Computed values

formula  space group  system  functional  remark  result
single osmium atom adsorbed on the aluminum-terminated (111) face of OsAl in the CsCl structure  -  ideal cut, lowest-energy termination  PBEsol  not checked against measurements; this ideal face wouldn't be stable in equilibrium  effective formation energy with chemical potentials set by the stoichiometric bulk crystal at 300 °C -0.12 eV
adsorbed atomic Si on the Si-terminated surface of (111)-oriented C54 TiSi$_{2}$  -  top atoms shifted to the lowest form found in the cut's own cell, with a the shortest axis and c the longest  RPBE  not checked against measurements  effective formation energy with chemical potentials set by the stoichiometric bulk crystal at 300 °C 0.60 eV
vacancy left by removing one Lu atom from the Lu-terminated (010) surface of CrB-type LuSi  -  ideal cut, lowest-energy termination  RPBE  not checked against measurements; uses lower magnetic states in which it wasn't relaxed; this ideal face wouldn't be stable in equilibrium  effective formation energy with chemical potentials set by the stoichiometric bulk crystal at 300 °C 0.33 eV
Al adatom on the Ca-terminated (001) surface of I4/mmm Al$_{4}$Ca  -  ideal cut, lowest-energy termination  RPBE  not checked against measurements; uses lower magnetic states in which it wasn't relaxed; this ideal face wouldn't be stable in equilibrium  effective formation energy with chemical potentials set by the stoichiometric bulk crystal at 300 °C 0.88 eV
the Pt adatom on Al-terminated fluorite PtAl2(111)  -  ideal cut, lowest-energy termination  r2SCAN  not checked against measurements; a lower form of the defect may exist  effective formation energy with chemical potentials set by the stoichiometric bulk crystal at 300 °C 1.24 eV
Ni vacancy on Al-terminated D513 Ni2Al3(10-10)  -  ideal cut, lowest-energy termination  r2SCAN  not checked against measurements; its lowest form is Al vacancy plus Al on Ni's site  effective formation energy with chemical potentials set by the stoichiometric bulk crystal at 300 °C 0.29 eV
the Al vacancy on Al-terminated CsCl-type RhAl(100)  -  ideal cut, lowest-energy termination  RPBE  not checked against measurements; uses lower magnetic states in which it wasn't relaxed; this ideal face wouldn't be stable in equilibrium  effective formation energy with chemical potentials set by the stoichiometric bulk crystal at 300 °C -1.09 eV
cubic RhSi  P2$_{1}$3, #198  complex of one Si atom on an Rh site and one Rh vacancy  r2SCAN  this method missed its lab check on diffusion in compounds  effective defect formation energy in the stoichiometric compound at 300 °C 4.99 eV
cubic Zr$_{3}$Al  Pm$\bar{3}$m, #221  native Zr interstitial (Zr$_{\mathrm{i}}$)  PBEsol  not checked against measurements; its lowest form is Zr on Al's site plus Al interstitial  effective defect formation energy in the stoichiometric compound at 300 °C 4.39 eV; binding energy (positive if bound) for Zr on Al's site and Al interstitial 0.52 eV
vacancy left by removing one Al atom from the Al-terminated (001) surface of Os$_{2}$Al$_{3}$-type Ru$_{2}$Al$_{3}$  -  ideal cut, lowest-energy termination  PBEsol  not checked against measurements; uses lower magnetic states in which it wasn't relaxed  effective formation energy with chemical potentials set by the stoichiometric bulk crystal at 300 °C 1.80 eV
Si vacancy on Pt-terminated I4/mmm Pt2Si(101)  -  ideal cut, lowest-energy termination  r2SCAN  not checked against measurements; this ideal face wouldn't be stable in equilibrium  effective formation energy with chemical potentials set by the stoichiometric bulk crystal at 300 °C 1.84 eV
Hf_ad on Al/Hf-terminated HfAl(001) (CrB prototype)  -  ideal cut  r2SCAN  not checked against measurements; its lowest form is Hf on Al's site plus Al adatom; uses lower magnetic states in which it wasn't relaxed; this ideal face wouldn't be stable in equilibrium  effective formation energy with chemical potentials set by the stoichiometric bulk crystal at 300 °C 0.02 eV
Sc adatom on the Sc/Si-terminated (010) surface of CrB-type ScSi  -  ideal cut, lowest-energy termination  PBEsol  not checked against measurements; uses lower magnetic states in which it wasn't relaxed  effective formation energy with chemical potentials set by the stoichiometric bulk crystal at 300 °C 2.86 eV
the Si adatom on Ca/Si-terminated CrB-type CaSi(001)  -  ideal cut  r2SCAN  not checked against measurements; uses lower magnetic states in which it wasn't relaxed; this ideal face wouldn't be stable in equilibrium  effective formation energy with chemical potentials set by the stoichiometric bulk crystal at 300 °C 0.22 eV
hexagonal Pd$_{2}$Si  P$\bar{6}$2m, #189  vacant Pd site (Va$_{\mathrm{Pd}}$)  PBEsol  the same calculation in r2SCAN missed its lab check on diffusion in compounds; the crystal distorts easily, so it may depend on the cell  effective defect formation energy in the stoichiometric compound at 300 °C 1.11 eV
the Ni vacancy on Al-terminated CsCl-type NiAl(111)  -  ideal cut, lowest-energy termination  r2SCAN  not checked against measurements; this ideal face wouldn't be stable in equilibrium  effective formation energy with chemical potentials set by the stoichiometric bulk crystal at 300 °C 1.08 eV